Simulation summary

rutile vanadium dioxide [P4_2/mnm], (100) facet, slab thickness = 9.2 Å | DFT-PBEsol | density of states within about 0.2 eV of the Fermi level 0.420 states/eV per atom | spin polarisation near the Fermi level 91.48 % | largest spin moment on one atom 1.318 μB
Si4TiZr [F222] | DFT (LDA) | density of states within about 0.2 eV of the Fermi level 0.349 states/eV per atom
TiSi (titanium monosilicide) [Cmmm], (010) facet, slab thickness = 16.8 Å | r2SCAN+rVV10 | density of states within about 0.2 eV of the Fermi level 0.588 states/eV per atom
GeNi2Si [Pmc2_1], (010) facet, slab thickness = 11.2 Å | DFT-PBE | density of states within about 0.2 eV of the Fermi level 0.503 states/eV per atom
CoFeSi4 [R-3m] | DFT-PBEsol | density of states within about 0.2 eV of the Fermi level 0.581 states/eV per atom
C2NbTa [R-3m], (11-20) facet, slab thickness = 4.7 Å | DFT-PBE | density of states within about 0.2 eV of the Fermi level 0.561 states/eV per atom
NiPdV [Imm2] | DFT-PBEsol | density of states within about 0.2 eV of the Fermi level 0.914 states/eV per atom | mean Fermi velocity 3.277 10⁵ m/s
rhombohedral antimony [R-3m], (10-11) facet, slab thickness = 14.4 Å | PBE+D3(BJ) | density of states within about 0.2 eV of the Fermi level 0.136 states/eV per atom
BiSbTe4 [C2/m], (010) facet, slab thickness = 6.9 Å | DFT (r2SCAN) | density of states within about 0.2 eV of the Fermi level 0.517 states/eV per atom
CuLiPd2 [Fm-3m], (110) facet, slab thickness = 4.2 Å | DFT (r2SCAN) (remark: doubtful) | density of states within about 0.2 eV of the Fermi level 0.525 states/eV per atom
marcasite-type nickel diantimonide, (010) facet, slab thickness = 6.4 Å | DFT (r2SCAN) | density of states within about 0.2 eV of the Fermi level 0.844 states/eV per atom
ZrTiSi2 [Pmn21], (100) surface, 7.5 Å film | AM05 | density of states within about 0.2 eV of the Fermi level 0.567 states/eV per atom
TiS2 (titanium disulfide) [P-3m1], 2D slab, 3 layers thick | DFT-PBEsol (remark: doubtful) | density of states within about 0.2 eV of the Fermi level 0.164 states/eV per atom
C49-titanium disilicide, (001) facet, slab thickness = 7.1 Å | DFT (r2SCAN) | density of states within about 0.2 eV of the Fermi level 0.412 states/eV per atom
IrCoSi2 [Pmc21], (010) surface, 6.2 Å film | DFT-PBE | density of states within about 0.2 eV of the Fermi level 0.538 states/eV per atom
CNTi2 [P4/mmm], (110) facet, slab thickness = 8.5 Å | DFT (LDA) | density of states within about 0.2 eV of the Fermi level 0.266 states/eV per atom
HfTe2 [P-3m1], sheet, 2 layers | PBE+D3(BJ) | density of states within about 0.2 eV of the Fermi level 0.275 states/eV per atom
Ca2N (dicalcium nitride) [R-3m], (11-20) facet, slab thickness = 5.3 Å | DFT-PBEsol | density of states within about 0.2 eV of the Fermi level 0.629 states/eV per atom
TiNbGe2 [Cmmm], (010) surface, 4.7 Å film | DFT-PBE | density of states within about 0.2 eV of the Fermi level 0.697 states/eV per atom
HfSi2Zr [P2_1/m], (010) facet, slab thickness = 7.6 Å | RPBE (remark: doubtful) | density of states within about 0.2 eV of the Fermi level 0.438 states/eV per atom
Fe2NiRu [P4/mmm] | DFT-PBEsol | density of states within about 0.2 eV of the Fermi level 1.209 states/eV per atom | mean Fermi velocity 2.296 10⁵ m/s | spin polarisation near the Fermi level -11.21 % | largest spin moment on one atom 2.243 μB
NbC (niobium carbide), (001) thin film, roughly 9 Å in thickness, outermost Nb sites occupied by Mo | DFT-PBE | density of states within about 0.2 eV of the Fermi level 0.688 states/eV per atom
monoclinic CoGe [C2/m], (100) surface, 11.3 Å film | DFT (LDA) | density of states within about 0.2 eV of the Fermi level 0.700 states/eV per atom
Sr2Pt2Cd [Immm] | DFT-PBE | density of states within about 0.2 eV of the Fermi level 0.440 states/eV per atom